DFT results

crystal & symmetry & method & formation energy from the elements [eV/atom] \\
\hline
monoclinic ordered Mg0.5Hg0.5Se & C2/c, #15 & SCAN+rVV10 & -0.8 \\